First-principles data

Pb3SeTe2(001) surface (Immm, No. 71), 13.4-Å-thick slab
functional: PBEsol
electron affinity: 4.28 eV